First-principles data

Crystal  System  Functional  Remark  Result
BPSG dielectric containing three boron and two phosphorus atoms per 14 silicon atoms (represented by Si₂₈B₆P₄O₇₅)  reaction B-O + H2O → B-OH + H-O of one molecule with one B-O bond, single representative site, bond length 1.38 Å, bond angle 142° at the leaving O, nearest neighbors 3 O for the attacked B and 1 B and 1 P for the leaving O  r2SCAN+rVV10  barely checked against measurements; the glass is a bond-switching model; probably about 0.2 eV too low, to judge by coupled cluster on molecules  transition-state energy (relative to the free gas and the empty glass) 0.83 eV; activation barrier (from the molecule's lowest state beside the bond) 1.36 eV
amorphous In-Zn oxide (In:Zn = 1:1)  Zn atom (bonded to 4 O; 2.80 Å from the defect) at interstitial H (charge -1; as H on metal; nearest metals In at 1.8 Å, Zn at 1.9 Å, In at 2.5 Å, In at 2.8 Å and Zn at 2.8 Å)  DFT-r2SCAN  such values missed their lab check; a learned potential made the glass; usually not the lowest form at this charge  quadrupole coupling C_Q of ⁶⁷Zn 11.2 MHz; field-gradient asymmetry η 0.58
the reaction CHNH2* → CNH2* + H* on Si/Ti-terminated Ti5Si3(0001)  -  rev-vdW-DF2  this method missed its lab check; the program warned about an electronic state  activation barrier from the adsorbed reactant 0.74 eV
gas-phase dissociative ionization e⁻ + Si(GeH3)(OMe)3 → Si(GeH3)(OMe)2 + OCH3⁺ (rearranged) + 2 e⁻  -  r2SCAN-D4//ωB97X-D3(BJ)  not checked against measurements  thermochemical threshold energy at 0 K 12.15 eV